Bi$_3$Ta$_2$N$_3$O$_4$ (I-4m2, #119) was studied in PBEsol, where its formation energy per atom equals -0.98 eV/atom.
LaZrBr$_2$ (R3m, #160) was studied in LDA, where its mean atomic volume equals 27.9 A^3/atom.
Within HSE06@PBE, Pb2ZrSnO6 (Amm2) (-2% biaxial strain in the (001) plane) is found to have a calculated band gap E$_g$ of 3.42 eV.
LiBiTeO$_6$ (Imma, #74) (under biaxial strain of +1.5% in the (001) plane, other dimensions fixed) was studied in PBEsol, where its E$_{strained}$ − E$_{unstrained}$ equals 4.560 meV atom⁻¹ and its mean in-plane stress (negative in compression) equals 3.050 GPa.
Within PET-OMat-S (machine-learned potential), In3AlSb4 (R3m) (+3% biaxial strain in the (0001) plane) is found to have an E$_{strained}$ − E$_{unstrained}$ of 15.89 meV atom⁻¹ and a mean in-plane stress (negative in compression) of 2.284 GPa.
PdIr$_3$GeSi (Pmma, #51) was studied in PBE, where its DOS near E$_F$ (about ±0.4 eV) equals 0.566 states/eV per atom.
Within r²SCAN, sodium carbonate (C2/m, #12) is found to have a shortest Na–X distance (X in the first shell) of 2.267 angstrom and a longest center-to-vertex distance in the Na coordination polyhedron of 3.196 angstrom.
rock-salt tantalum carbide was studied in PBE, where its formation energy per atom equals -0.65 eV/atom. Experiment gives it a formation enthalpy of -144.1 kJ/mol (298 K).
ScGaAs$_2$ (P3m1, #156) (pressure: 4 GPa) was studied in PBE+rVV10L, where its calculated band gap E$_g$ equals 0.97 eV.
Within SevenNet-0 (machine-learned potential), YLuO$_3$ (R32, #155) is found to have a mean atomic volume of 14.3 A^3/atom.
V$_2$Se$_3$Te (Pmn2$_1$, #31) was studied in PBE+D3(BJ), where its density equals 6.324 g/cm3, its mean nearest-neighbor separation equals 2.507 angstrom, its a equals 3.330 angstrom, its b equals 12.69 angstrom, its unit-cell parameter c equals 5.799 angstrom and its average nearest-neighbor distance at the 6-coordinate V site equals 2.531 angstrom.
Al$_5$PAs$_4$ (I-4, #82) was studied in GFN1-xTB (tight binding), where its minimum optical phonon frequency ω$_{min}$ at the Γ point (imaginary modes negative) equals 88.68 cm^-1.